Calculated properties

With r2SCAN+rVV10, we obtain for the ligand transfer F* + BCl3 → Cl* + BFCl2, which hands Cl to a top Al atom (originally bonded to 2 O and 2 F) on (0001) surface of fluorinated α-Al2O3, 10.2 F atoms/nm² (1.37 nm² surface cell) (remark: the starting site has a lower form) a Bader charge of the reacting Al atom at the transition state of 2.58 e, a Bader charge of the reacting F atom at the transition state of -0.90 e, a Bader charge of the reacting B atom at the transition state of 2.21 e and a Bader charge of the reacting Cl atom at the transition state of -0.73 e.